{"formula": "4H-SiC", "sg": "P6₃mc", "case": "vacant C site neighboring a vacant C site (Va_C–Va_C), 4H polytype, charge -1, spin 1/2, on the quasi-cubic site of C and the quasi-cubic site of C, about C1 symmetry, nucleus: C with 4 Si at 1.87 to 1.89 Å, 4.83 Å from the atom with the most spin", "xc": "r²SCAN on HSE06 geometries", "remark": "in a test radical the isotropic part was over 25% off the all-electron value", "isotropic ¹³C hyperfine coupling constant [MHz]": 28.6, "b(¹³C) (where A∥ = a + 2b) [MHz]": 3.73}
{"formula": "a-InGaZnO (In:Ga:Zn = 4:2:3)", "case": "O atom (bonded to 1 In, 1 Ga and 1 Zn at 1.81 to 2.10 Å), defect-free, melt-quenched sample 1", "xc": "LAK on r²SCAN geometries", "remark": "such values missed their lab check; a learned potential made the glass", "¹⁷O quadrupolar coupling constant C_Q [MHz]": 6.29}
{"formula": "a-HfO₂/a-SiO₂ between TiN(001) electrodes with 1.7 extra O atoms per nm²", "case": "added O atom (bonded to 4 Ti at 1.89 to 1.91 Å; 3.2 Å into the electrode from the electrode's outer plane against the amorphous HfO2) at interstitial O (3.2 Å into the electrode from the electrode's outer plane against the amorphous HfO2) in a stack", "xc": "r²SCAN ΔSCF", "remark": "atoms' shifts narrowly missed their lab check; one small model of the interface", "O 1s BE (vs. EF, calibrated to one measured line) [eV]": 530.55}
{"formula": "gaseous Nb(SH)3", "case": "name: tris(sulfanyl)niobium", "xc": "CCSD(T)//ωB97X-D3(BJ)", "remark": "not checked against measurements; the neutral has a lower form", "ionisation energy (vertical) [eV]": 7.79, "adiabatic IP [eV]": 7.35, "electron affinity (vertical) [eV]": 1.27, "adiabatic electron affinity (AEA) for forming the rearranged anion [eV]": 3.32}
{"formula": "scission of surface-bound Pt(CH₃)(CO) into surface-bound Pt(CH₃) and CO on Pt(111)", "xc": "r²SCAN+rVV10//rev-vdW-DF2", "remark": "this method puts whole depositions too far uphill", "reaction energy at infinite separation of the adsorbed species [eV]": -0.04}
{"formula": "non-crystalline Si₃N₄ with 4.3 surface NH₂ and 4.3 surface NH per square nanometer", "case": "HfCl4 adsorbed on a full inhibitor layer of dichlorodimethylsilane (bound by SiMe2Cl2 + H* → SiC2H6Cl* + HCl; 2.6 per nm²), less one molecule per cell,, simulation cell cross-section 1.16 nm²", "xc": "r²SCAN+rVV10", "remark": "not checked against measurements; one patch of a glass that a learned potential made; the slab has a lower form", "molecular adsorption energy (negative if bound) [eV]": -1.68}
{"formula": "aqueous cleavage of the Ge-N bond of Ge(OH)3-NHGeH3 (a cluster model of germanium oxynitride) by H3PO4", "case": "associative attack at 1 molar etchant, with 3 more water molecules included explicitly", "xc": "ωB97M-V/C-PCM//B3LYP-D4", "remark": "this method missed its lab check", "Gibbs energy of activation at 25 °C taken as the largest increase from the reactants or any preceding minimum [kJ mol⁻¹]": 41.9, "log10(k_Eyring/s⁻¹) per bond at 25 °C with 1 mol/L etchant": 5.4}
{"formula": "one Co atom on a free-standing pristine MoSe₂ monolayer with the trigonal prismatic 1H structure", "xc": "RPBE on r²SCAN+rVV10 geometries", "remark": "not checked against measurements", "through-plane migration barrier across the sheet from the landing site [eV]": 0.81}